Computed values

1. Ta2AlB6 (R-3m, no. 166): PBEsol (remark: doubtful: the cell and its end members may not have kept one structure) energy of mixing from AlB2 and TaB2 in the P6/mmm structure 0.186 meV/atom